Computed values

Ca1 In1 Se1 (P4/nmm)
functional: r²SCAN+rVV10, from the optical spectrum
plasma frequency of the conduction electrons: 4.52 eV

Ag1 Br2 Na3 (P4/nmm)
functional: the learned potential PET-MAD, at its own relaxed structure and not DFT's
MLIP-relaxed volume: 27.74 Å3/atom
ML-potential energy of formation for structures optimised with the same potential: -1.144 eV/atom
machine-learned force field energy above the hull of competing phases at MLFF-optimised geometries: 80 meV atom⁻¹

Cu4 Se4 Ti1 (P-43m), temperature: 300
functional: DFT (r2SCAN)
lattice thermal conductivity along the c axis at 300 K (BTE, r2SCAN): 3.36 W/(m K)

Mg2Al (P-62m)
functional: DFT (r2SCAN)
crystallographic density D_x: 2.06 g/cm^3
energy above the convex hull of competing phases: 27 meV atom⁻¹
cohesive energy of the solid: 2.33 eV/atom
density of states at the Fermi level: 0.37 per eV per atom